Computed values

Q: What does r²SCAN give for AlMo2Nb (#91)?
A: The second-largest principal plasma energy ħω_p as a fraction of the largest is 1, the solar absorptance of a flat surface is 38 %, the T_vis (daylight, 10 nm thick film) is 16 %, the −Re(ε)/Im(ε) at a wavelength of 633 nm is 0.00, the reflectivity at 633 nm is 56 % and the reflectance difference between polarizations at 633 nm is 1 points.

Task: estimate the r²SCAN result for CO3Sc4 (#166).
Answer: second-largest principal plasma energy ħω_p as a fraction of the largest 1, solar absorptance of a flat surface 44 %, T_vis (daylight, 10 nm thick film) 70 %, −Re(ε)/Im(ε) at a wavelength of 633 nm 0.89, reflectivity at 633 nm 54 % and reflectance difference between polarizations at 633 nm 18 points

Q: What does r²SCAN give for Ta2Zn3Ga14Ge (R-3m)?
A: The second-largest principal plasma energy ħω_p as a fraction of the largest is 1, the solar absorptance of a flat surface is 25 %, the T_vis (daylight, 10 nm thick film) is 9 %, the −Re(ε)/Im(ε) at a wavelength of 633 nm is 0.46, the reflectivity at 633 nm is 72 % and the reflectance difference between polarizations at 633 nm is 2 points.

Task: estimate the r²SCAN result for LiRh3Ge6 (P-3m1).
Answer: second-largest principal plasma energy ħω_p as a fraction of the largest 1, solar absorptance of a flat surface 38 %, T_vis (daylight, 10 nm thick film) 32 %, −Re(ε)/Im(ε) at a wavelength of 633 nm 0.36, reflectivity at 633 nm 57 % and reflectance difference between polarizations at 633 nm 0 points

Q: What does r²SCAN give for MoW (#227)?
A: The second-largest principal plasma energy ħω_p as a fraction of the largest is 1, the solar absorptance of a flat surface is 36 %, the T_vis (daylight, 200 nm thick film) is 0.00 %, the −Re(ε)/Im(ε) at a wavelength of 555 nm is 0.00, the reflectivity at 555 nm is 55 % and the reflectance difference between polarizations at 555 nm is 0 points.

Q: What does r2SCAN+rVV10 give for CuFPSr (#129)?
A: The second-largest principal plasma energy ħω_p as a fraction of the largest is 1, the solar absorptance of a flat surface is 66 %, the T_vis (daylight, 10 nm thick film) is 41 %, the −Re(ε)/Im(ε) at a wavelength of 1064 nm is 0.00, the reflectivity at 1064 nm is 25 % and the reflectance difference between polarizations at 1064 nm is 30 points.

Task: estimate the r²SCAN result for FeCo6Ga5 (Cmmm).
Answer: second-largest principal plasma energy ħω_p as a fraction of the largest 0.89, solar absorptance of a flat surface 44 %, T_vis (daylight, 10 nm thick film) 22 %, −Re(ε)/Im(ε) at a wavelength of 555 nm 0.04, reflectivity at 555 nm 54 % and reflectance difference between polarizations at 555 nm 4 points

Task: estimate the r²SCAN result for Bi5Ho3Mg (#193).
Answer: second-largest principal plasma energy ħω_p as a fraction of the largest 0.72, solar absorptance of a flat surface 44 %, T_vis (daylight, 10 nm thick film) 21 %, −Re(ε)/Im(ε) at a wavelength of 633 nm 0.00, reflectivity at 633 nm 55 % and reflectance difference between polarizations at 633 nm 4 points

Task: estimate the r²SCAN result for Ag2Ba (#191).
Answer: second-largest principal plasma energy ħω_p as a fraction of the largest 1, solar absorptance of a flat surface 42 %, −Re(ε)/Im(ε) at a wavelength of 1064 nm 0.18, reflectivity at 1064 nm 56 % and reflectance difference between polarizations at 1064 nm 6 points

Q: What does r²SCAN give for Re3TiW6 (#166)?
A: The second-largest principal plasma energy ħω_p as a fraction of the largest is 1, the solar absorptance of a flat surface is 36 %, the T_vis (daylight, 10 nm thick film) is 20 %, the −Re(ε)/Im(ε) at a wavelength of 633 nm is 0.00, the reflectivity at 633 nm is 54 % and the reflectance difference between polarizations at 633 nm is 0 points.

Task: estimate the r²SCAN result for Sc3Al17N17 (P3m1).
Answer: second-largest principal plasma energy ħω_p as a fraction of the largest 1, solar absorptance of a flat surface 75 %, T_vis (daylight, 200 nm thick film) 7 %, −Re(ε)/Im(ε) at a wavelength of 555 nm 0.00, reflectivity at 555 nm 16 % and reflectance difference between polarizations at 555 nm 9 points

Task: estimate the r2SCAN+rVV10 result for In8Mg3Pt4 (#221).
Answer: second-largest principal plasma energy ħω_p as a fraction of the largest 1, solar absorptance of a flat surface 36 %, T_vis (daylight, 10 nm thick film) 20 %, −Re(ε)/Im(ε) at a wavelength of 633 nm 0.18, reflectivity at 633 nm 59 % and reflectance difference between polarizations at 633 nm 0 points

Q: What does r²SCAN give for Li3MgGe5 (Amm2)?
A: The second-largest principal plasma energy ħω_p as a fraction of the largest is 0.73, the solar absorptance of a flat surface is 19 %, the T_vis (daylight, 10 nm thick film) is 18 %, the −Re(ε)/Im(ε) at a wavelength of 633 nm is 1.36, the reflectivity at 633 nm is 84 % and the reflectance difference between polarizations at 633 nm is 18 points.

Task: estimate the r2SCAN+rVV10 result for Ta9As (P4/nmm).
Answer: second-largest principal plasma energy ħω_p as a fraction of the largest 1, solar absorptance of a flat surface 36 %, T_vis (daylight, 10 nm thick film) 33 %, −Re(ε)/Im(ε) at a wavelength of 633 nm 0.07, reflectivity at 633 nm 46 % and reflectance difference between polarizations at 633 nm 2 points

Task: estimate the r²SCAN result for Ga10N8O (#156).
Answer: second-largest principal plasma energy ħω_p as a fraction of the largest 1, solar absorptance of a flat surface 75 %, T_vis (daylight, 200 nm thick film) 2 %, −Re(ε)/Im(ε) at a wavelength of 555 nm 0.00, reflectivity at 555 nm 23 % and reflectance difference between polarizations at 555 nm 12 points

Task: estimate the r2SCAN+rVV10 result for AuLiMgPtSb2 (#25).
Answer: second-largest principal plasma energy ħω_p as a fraction of the largest 0.93, solar absorptance of a flat surface 39 %, T_vis (daylight, 10 nm thick film) 69 %, −Re(ε)/Im(ε) at a wavelength of 633 nm 1.17, reflectivity at 633 nm 62 % and reflectance difference between polarizations at 633 nm 4 points

Task: estimate the r2SCAN+rVV10 result for Bi3Na2Sn (#31).
Answer: second-largest principal plasma energy ħω_p as a fraction of the largest 0.88, solar absorptance of a flat surface 34 %, T_vis (daylight, 10 nm thick film) 17 %, −Re(ε)/Im(ε) at a wavelength of 1064 nm 0.00, reflectivity at 1064 nm 61 % and reflectance difference between polarizations at 1064 nm 14 points

Q: What does r2SCAN+rVV10 give for Zr6BeAl3C8 (Pm)?
A: The second-largest principal plasma energy ħω_p as a fraction of the largest is 0.99, the solar absorptance of a flat surface is 55 %, the T_vis (daylight, 10 nm thick film) is 54 %, the −Re(ε)/Im(ε) at a wavelength of 633 nm is 0.12, the reflectivity at 633 nm is 43 % and the reflectance difference between polarizations at 633 nm is 28 points.

Q: What does r²SCAN give for CsAu2 (Pmma)?
A: The second-largest principal plasma energy ħω_p as a fraction of the largest is 0.97, the solar absorptance of a flat surface is 54 %, the −Re(ε)/Im(ε) at a wavelength of 1550 nm is 5.47, the reflectivity at 1550 nm is 68 % and the reflectance difference between polarizations at 1550 nm is 84 points.

Q: What does r²SCAN give for BeAlB4 (Cmcm)?
A: The second-largest principal plasma energy ħω_p as a fraction of the largest is 0.82, the solar absorptance of a flat surface is 46 %, the T_vis (daylight, 10 nm thick film) is 31 %, the −Re(ε)/Im(ε) at a wavelength of 633 nm is 0.00, the reflectivity at 633 nm is 43 % and the reflectance difference between polarizations at 633 nm is 24 points.

Task: estimate the r²SCAN result for RbKAu4 (F-43m).
Answer: second-largest principal plasma energy ħω_p as a fraction of the largest 1, solar absorptance of a flat surface 38 %, T_vis (daylight, 10 nm thick film) 59 %, −Re(ε)/Im(ε) at a wavelength of 633 nm 1.12, reflectivity at 633 nm 64 % and reflectance difference between polarizations at 633 nm 0 points

Q: What does r²SCAN give for NOTi6 (#163)?
A: The second-largest principal plasma energy ħω_p as a fraction of the largest is 0.52, the solar absorptance of a flat surface is 45 %, the T_vis (daylight, 10 nm thick film) is 22 %, the −Re(ε)/Im(ε) at a wavelength of 633 nm is 0.00, the reflectivity at 633 nm is 55 % and the reflectance difference between polarizations at 633 nm is 4 points.

Task: estimate the r²SCAN result for Ga3Pd (#136).
Answer: second-largest principal plasma energy ħω_p as a fraction of the largest 0.90, solar absorptance of a flat surface 31 %, T_vis (daylight, 10 nm thick film) 16 %, −Re(ε)/Im(ε) at a wavelength of 532 nm 0.44, reflectivity at 532 nm 66 % and reflectance difference between polarizations at 532 nm 12 points

Q: What does r²SCAN give for Al3Mg2Si5 (#123)?
A: The second-largest principal plasma energy ħω_p as a fraction of the largest is 1, the solar absorptance of a flat surface is 16 %, the T_vis (daylight, 10 nm thick film) is 13 %, the −Re(ε)/Im(ε) at a wavelength of 250 nm is 4.46, the reflectivity at 250 nm is 89 % and the reflectance difference between polarizations at 250 nm is 4 points.